Simulation summary

1. slab of Si(111) whose top-layer atoms are each capped with one H, etch step (*Si)SiHCl2 + HF(g) + H2O(g) → *SiH + H2O(g) + SiHCl2F(g) (HF breaking the last Si-Si back bond, with H2O as the proton's relay), simulation box with 1.15 nm² in-plane area: r2SCAN+rVV10 (remark: its k-points omit Γ, so the gap may be too wide) vacuum-aligned lowest unoccupied level of the product slab, free of gaseous products -3.62 eV